Co2RhAl3 (P-3m1) was studied in DFT (PBE), where its alloy formation enthalpy from the Pm-3m parent compounds CoAl and RhAl equals 22.50 meV/atom.